Task: estimate the r2SCAN+rVV10 result for a slab model of the tetragonal Hf₀.₅Zr₀.₅O₂ (001) surface (P42/nmc, free-standing, 8 cation layers) (indexed on a 3.6 × 3.6 × 5.2 Å cell, Hf and Zr in alternate planes, with 2 H2O taken up on each face per 26 Å² cell) (remark: not checked against measurements; it may have no barrier to the lower form; sensitive to the arrangement of H; only metastable; the k-mesh can miss a band edge).
Answer: electron affinity (from the bulk band edge, face with the higher vacuum level) 1.43 eV and electron affinity (from the bulk band edge, face with the lower vacuum level) 0.60 eV

Task: estimate the r2SCAN+rVV10 result for a freestanding (210) film of orthorhombic TiO₂ (brookite, space group Pbca) with a thickness of 4 cation layers (indexed on a 9.2 × 5.4 × 5.1 Å cell, with 4 H2O taken up on each face per 73 Å² cell) (remark: not checked against measurements; sensitive to the arrangement of H; the k-mesh can miss a band edge).
Answer: electron affinity (from the bulk band edge, face with the higher vacuum level) 4.66 eV and electron affinity (from the bulk band edge, face with the lower vacuum level) 4.28 eV

Task: estimate the HSE06 on r2SCAN+rVV10 geometries result for a free-standing HfO₂ slab (parent phase: polar orthorhombic Pca21, orientation: (110), cation layers: 8) (polar axis c, with 1 × (O added as a peroxide) on each face per 36 Å² cell) (remark: not checked against measurements; the k-mesh can miss a band edge).
Answer: electron affinity (from the bulk band edge, mean of both faces) 2.00 eV